Calculated properties

When Sn2SiGeO8 (space group Cmmm) (at 8 GPa) is calculated with PBEsol, the directional harmonic mean hole mass ⟨1/m$_h$*⟩⁻¹ is 1.325 m0.